Formula	Case	Method	Remark	IP [eV]
GaTe (gallium telluride)	2D slab	GGA-PBEsol	-	5.35
YSbTe₂Se	2D slab	GGA-PBE	doubtful	5.97
MoSeTe	2D slab	HSE	-	5.34
CdI2	sheet	GGA-PBEsol	-	6.29
Al₂NCl	2D slab, ε_biax = +0.75% in plane	HSE06+D3(BJ)	-	5.98
La₂GeBr₂	2D slab, ε_biax = +1.6% in plane	LDA	-	4.83
SnZnSSe	2D slab, in the SnCdSSe lattice	LAK	doubtful	4.87
Y₂S₃ (yttrium sulfide)	2D slab	vdW-DF-cx	-	7.21
GeS (germanium monosulfide)	2D slab	GGA-PBE	-	5.06
GeSb₂SeTe₃	2D slab	HSE	doubtful: the k-points may have missed a band edge, or a crossing of bands	5.13
HfSn₂S₅Se	2D slab, ε_biax = -1.5% in plane	optB88-vdW	doubtful	6.69
WS₂ (tungsten disulfide)	2D slab, uniaxial ε = +0.5% along the shortest lattice translation	r²SCAN	-	5.90